Computed values

formula & symmetry & system & method & valence band maximum below the vacuum level [eV] \\
\hline
PtS2 & P-3m1, no. 164 & isolated sheet, 1 monolayer & r²SCAN+rVV10 & 6.66 \\